Simulation summary

r2SCAN+D3(BJ)-ATM run on intermetallic Ti2ZnGa (P4/mmm), Ga_Ti^0 center, periodic cell with 32 atoms finished: electronic DOS in a window of about ±0.4 eV centered on the Fermi energy = 0.732 states/eV per atom
r2SCAN run on Ti2Pt2Cu2InAl (P-4m2), Nb_Ti center (14-fold site), substituted fraction x = 1/8 finished: lattice parameter a = 4.337 Å, unit-cell parameter c = 6.425 Å, average nearest-neighbor distance at the 14-coordinate dopant site = 2.939 Å, change in average atomic volume = 0.419 %
SG4 run on AlB3As4 (R3m), (11-20) surface, 8.7 Å film finished: calculated energy band gap = 0.3 eV
GAM run on zirconium monogermanide (010) (Cmcm), 20.1 Å thick film finished: electronic DOS in a window of about ±0.2 eV centered on the Fermi energy = 0.523 states/eV per atom
r2SCAN run on Tl2SeCl2Br4 (I4/m), (101) surface, 5.8 Å film finished: E_vac − E_VBM = 6.9 eV
r2SCAN run on Y2PtSi3 (P6/mmm), Ge substituting for Si, 1 in 12 finished: lattice parameter a = 8.119 Å, unit-cell parameter c = 4.117 Å, average nearest-neighbor distance at the 3-coordinate dopant site = 2.388 Å, change in average atomic volume = 0.494 %
TM run on barium strontium copper oxide (BaSrCuO3) (C2/c) finished: electronic DOS in a window of about ±0.4 eV centered on the Fermi energy = 0.136 states/eV per atom
HSE06 run on In5PAs3Sb (010) (Imm2), 8.7 Å thick film finished: calculated energy band gap = 1.3 eV
r2SCAN+rVV10 run on 2H-tungsten ditelluride (P63/mmc), isolated sheet, 3 monolayers finished: mean nearest-neighbour (NN) spacing = 2.726 Å, height difference Δz between the highest and lowest atoms = 17.83 Å, average layer spacing d_avg = 7.114 Å
HSE06 run on Li4Ca3Si2N6 (C2/m), Si_Li^0 center, 30-atom supercell, referenced to the pure elements (remark: doubtful: it includes the strain energy of another functional's geometry) finished: E_form = 4.2 eV
PBEsol run on intermetallic Nb2CuAl3 (P63/mmc) finished: elastic stiffness constant C33 = 320.5 GPa, elastic stiffness constant C44 = 108.8 GPa, ν_VRH = 0.213
PBEsol run on Sc2Cu4Ga3Al (P-4m2), Mn substituting for Cu (site 1 of 3), 1 in 16 finished: electronic DOS in a window of about ±0.4 eV centered on the Fermi energy = 0.540 states/eV per atom, spin polarisation near the Fermi level = -1.30 %, total spin magnetic moment of the cell = 3.048 Bohr magnetons, maximum spin magnetic moment on a single atom = 3.008 Bohr magnetons
r2SCAN run on magnesium gold copper oxide (MgAuCuO4) (Imma), Li_Mg center, substituted fraction x = 1/4 finished: lattice parameter a = 5.412 Å, b lattice parameter = 5.801 Å, unit-cell parameter c = 11.81 Å, average nearest-neighbor distance at the 4-coordinate dopant site = 1.986 Å, change in average atomic volume = -0.630 %
PBEsol run on chromium selenide (Cr3Se4) (P-1), substitutional vanadium on the Cr site (site 1 of 2), substituted fraction x = 1/12 finished: electronic DOS in a window of about ±0.4 eV centered on the Fermi energy = 0.479 states/eV per atom, spin polarisation near the Fermi level = -2.08 %, total spin magnetic moment of the cell = 0.553 Bohr magnetons, maximum spin magnetic moment on a single atom = 2.727 Bohr magnetons
r2SCAN run on Mg3MoN4 (C2/m), neutral Mg vacancy (site 2 of 2), 48-atom cell finished: average nearest-neighbor outward relaxation at the defect site = 0.100 Å, largest displacement of a host atom = 0.172 Å
PBEsol run on LuScCu2O2SeS (Imm2) finished: effective mass of electrons = 0.27 m0
TASK run on NaCNS (Pnma), (110) surface, 9.6 Å film finished: E_vac − E_VBM = 5.6 eV
PBEsol run on intermetallic Co2NiCu (11-20) (P3m1), 3.7 Å thick film finished: surface energy γ = 2.7 J/m^2
r2SCAN run on intermetallic La2Rh3PdSn2 (P3m1) finished: electronic DOS in a window of about ±0.4 eV centered on the Fermi energy = 0.557 states/eV per atom
optB86b-vdW run on BaCuAlSi2 (I-4m2), (100) surface, 4.3 Å film (remark: doubtful: it includes the strain energy of another functional's geometry) finished: surface energy γ = 1.0 J/m^2
vdW-DF-cx run on AgNCO (R-3), Ga_Ag center, substituted fraction x = 1/6 (remark: doubtful: it includes the strain energy of another functional's geometry) finished: substitutional energy = 0.1 eV
N12 run on Co3AsO8 (R-3m), As_i^0 center, periodic cell with 48 atoms finished: electronic DOS in a window of about ±0.4 eV centered on the Fermi energy = 0.612 states/eV per atom, spin polarisation near the Fermi level = -34.40 %, total spin magnetic moment of the cell = 6.979 Bohr magnetons, maximum spin magnetic moment on a single atom = 2.419 Bohr magnetons
r2SCAN run on strontium titanium chromium oxide (Sr2TiCrO6) (Fm-3m), Li_i^0 center, 40-atom supercell, referenced to the pure elements (remark: doubtful: it includes the strain energy of another functional's geometry) finished: E_form = -0.4 eV
HSE06 run on strontium palladium rhodium germanide (SrPdRhGe2) (I-4m2), Ge_Pd^0 center, 25-atom supercell, referenced to the pure elements (remark: doubtful: it includes the strain energy of another functional's geometry) finished: E_form = 1.7 eV